Simulation summary

We ran r2SCAN meta-GGA on La3Ga5ZrO14 [P321] and found that its root-mean-square displacement of La along one axis at 298 K is 0.081 Å, its root-mean-square displacement of Ga along one axis at 298 K is 0.077 Å, its root-mean-square displacement of Zr along one axis at 298 K is 0.072 Å and its root-mean-square displacement of O along one axis at 298 K is 0.100 Å.
When hexagonal RbAgTe [P6<sub>3</sub>/mmc] is calculated with r2SCAN+rVV10, the root-mean-square displacement of Rb along one axis at 298 K is 0.144 Å, the root-mean-square displacement of Ag along one axis at 298 K is 0.141 Å and the root-mean-square displacement of Te along one axis at 298 K is 0.129 Å.